Calculated properties

r²SCAN+rVV10 run on α-cristobalite SiO2(101) with 4.9 single silanols per nm², band of the bend of OH bonded to Si (mixed with the Si-O stretch of OH bonded to Si; the lower in wavenumber of 2 such; one mode per cell) at the reacting site after the step O-HfCl3* + H2O2 → O-HfCl2(OOH)* + HCl (earlier: HfCl4 binds at O-H and loses Cl as HCl), 1.6 nm² cell (remark: the product may have lower forms) finished: relative contribution of the named vibration to the band = 68 %